According to PBEsol, Cd at the Ga position in Ga₂Au (I4/mmm) (under -1% of biaxial strain in the (001) plane, 1 in 16) has a substitution energy of 0.38 eV.